We ran r2SCAN on Gd2MgSiO6 in P21/c, monoclinic and found that its density is 7.30 g/cm³, its energy above competing phases is 53 meV/atom and its cohesive energy is 6.54 eV/atom. When Sc5Tl2O2 in P4/mmm is calculated with r2SCAN, the density is 6.62 g/cm³, the energy above competing phases is 13 meV/atom, the cohesive energy is 4.98 eV/atom and the states at Fermi level is 0.36 per eV per atom.